Calculated properties

We ran r2SCAN on an O atom (bonded to 2 In, 1 Ga and 1 Zn; 3.39 Å from the defect) at interstitial H (charge -1; as a hydroxyl; nearest metals Zn at 2.7 Å, In at 2.7 Å, Ga at 3.0 Å, Ga at 3.1 Å and In at 3.2 Å) in amorphous InGaZnO4 of low density (5.24 g/cm³) (remark: not checked against measurements; a learned potential made the glass; metals trap two of the electrons, and in HSE06 such forms are almost never as stable as charge +1; includes a lasting rearrangement of the glass; without the cell's charged background, about 0.2 eV higher per unit of positive charge; with the core hole its sign may differ) and found that its initial-state ΔBE(O 1s) vs. the O mean in the defect-free film is 0.10 eV and its ΔEB(O 1s, initial state) with respect to the same site in the defect-free cell is 0.02 eV.